With r2SCAN+rVV10, we obtain for adsorbed WF6 on the NH-terminated TiN(111) surface, with NH groups occupying all of the next N positions (molecularly adsorbed at 1.08 per nm²) (remark: an idealized termination) a net Bader charge on the adsorbate of -0.67 e, a work function change on adsorption of 2.53 eV and a magnitude of the adsorbate's Hirshfeld spin moment of 0.69 μB.

Calculations on Pt2Si [I4/mmm] ((100) top surface, current along [010], single crystal with fully diffuse surfaces) with r2SCAN + a Boltzmann size-effect model (remark: not checked against measurements; its bulk resistivity comes from a calculation that missed its lab check) yield a square-wire resistivity at 295 K (5 nm wide) of 43.8 μΩ cm, a square-wire resistivity at 295 K (10 nm wide) of 24.3 μΩ cm and a square-wire resistivity at 295 K (20 nm wide) of 14.4 μΩ cm.

With HSE06 on r2SCAN geometries, we obtain for P_Si at the Si core of the basal-plane 30° Shockley partial dislocation in SiC [P63mc] (4H polytype, Burgers vector 1/3⟨1-100⟩, line along ⟨11-20⟩, glide plane (0001), core structure: glide set, with its core atoms paired along the line, one defect per 12.3 Å of line) (remark: not checked against measurements) a most stable charge state (at the core, Fermi level at mid-gap) of 1 e and a most stable charge state (in the bulk, Fermi level at mid-gap) of 1 e.

Calculations on an ordered monolayer of the phosphonic acid C18H39O3P (R-PO(OH)2 → RPO3H* + ½ H2, R = octadecyl) on pristine (100) facet of Cu with BEEF-vdW on rev-vdW-DF2 geometries (remark: not checked against measurements; a small difference, which magnifies errors; at one density or more, a proton has passed between the heads, so the equation gives their average form) yield a reaction energy per added molecule (on going from 4.51 to 5.26 per nm², negative if favourable) of -1.2 eV.

Calculations on an O atom (bonded to 2 In, 1 Ga and 1 Zn; 3.33 Å from the defect) at interstitial H (charge -1; as H on metal; nearest metals Ga at 1.7 Å, Zn at 1.7 Å, Zn at 2.8 Å, Ga at 3.1 Å and Zn at 3.2 Å) in amorphous InGaZnO4 with DFT (r2SCAN) (remark: not checked against measurements; a learned potential made the glass; usually not the lowest form at this charge; without the cell's charged background, about 0.2 eV higher per unit of positive charge; with the core hole its sign may differ) yield an initial-state O 1s binding-energy shift (relative to its element's mean in the defect-free film) of 0.18 eV and an initial-state O 1s binding-energy shift (relative to the same atom without the defect) of -0.03 eV.

Calculations on rocksalt MgO with 2 Mg replaced by Be in a supercell of 16 formula units (one quasi-random cell, (111) film at 0% biaxial strain, space group Cm) with DFT-PBEsol (remark: not checked against measurements) yield a strain energy relative to the stress-free cell of 0.0 meV per formula unit and a mean in-plane stress (positive if tensile) of 0.0 GPa.

With DFT (LDA), we obtain for Y,F-codoped polar orthorhombic ZrO2 (Pca2₁) with Y on 3.12% of cation sites and F on 1.56% of anion sites (unstressed, one Zr31YO63F special quasi-random structure, single-domain, long axis labelled 1, positive 3 along the polarization relative to the fluorite parent phase) (remark: not checked against measurements) an elastic constant C44 of 86 GPa, an elastic constant C55 of 91 GPa and an elastic constant C66 of 127 GPa.

With r2SCAN + a Boltzmann size-effect model, we obtain for body-centered tetragonal In (no grain boundaries, completely diffuse surface scattering, orientation average) (remark: not checked against measurements) a square-wire resistivity at 295 K (5 nm wide) of 24.7 μΩ cm, a square-wire resistivity at 295 K (10 nm wide) of 17.1 μΩ cm, a square-wire resistivity at 295 K (20 nm wide) of 13.4 μΩ cm and a square-wire resistivity at 295 K (50 nm wide) of 11.3 μΩ cm.

Calculations on the etch step (*N)3Si(NH2) + HF(g) → (*N)3SiF + NH3(g) (HF replacing NH2) on NH2/NH-terminated β-Si3N4(10-10) (4.5 NH2/nm², 4.5 NH/nm²) (1.32 nm² surface cell) with r2SCAN+rVV10 yield a highest occupied level of the slab (before the step, relative to vacuum) of -4.84 eV, a lowest unoccupied level of the slab (before the step, relative to vacuum) of -0.72 eV, a highest occupied level of the slab (after the step, with any gaseous product gone, relative to vacuum) of -4.98 eV and a lowest unoccupied level of the slab (after the step, with any gaseous product gone, relative to vacuum) of -0.74 eV.

Calculations on N out-diffusion at the Al/Ni-terminated NiAl(110) surface (1.4 N/nm², most stable site at 2.15–4.3 Å depth → most stable site at depth ≤ 2.15 Å) with RPBE on rescaled rev-vdW-DF2 geometries (remark: not checked against measurements) yield an overall barrier (without zero-point energy) of 0.37 eV.

With r2SCAN on r2SCAN+rVV10 geometries, we obtain for a free-standing (110) film of 4 cation layers cut from tetragonal (P42/nmc) ZrO2 (indexed on a 3.6 × 3.6 × 5.2 Å cell, in-plane lattice relaxed, with areas as cut, bare, held to its symmetry) (remark: not checked against measurements) an energy of the crystal that it was cut from relative to the bulk monoclinic (P21/c) phase of 79.8 meV per cation.

Calculations on an In atom (bonded to 6 O at 2.14 to 2.37 Å) in amorphous indium gallium zinc oxide with an atomic ratio of In:Ga:Zn = 4:2:3 (quenched sample no. 1, free of defects) with LAK on r2SCAN geometries (remark: such values missed their lab check, which had only other elements; a learned potential made the glass) yield a quadrupole coupling C_Q of ¹¹⁵In of 174 MHz.